At the r2SCAN meta-GGA level, a Sr5Ge3/Si (110) stack shows an interfacial energy of 0.668 J/m2.
According to r2SCAN meta-GGA, a K/SiGe (110) stack has an interfacial energy of 0.314 J/m2.
According to r2SCAN meta-GGA, a Zn/InAlAs2 (110) stack has an interfacial energy of 0.655 J/m2.
At the r2SCAN meta-GGA level, Co2Si on Si(001) shows an interfacial energy of 0.816 J/m2.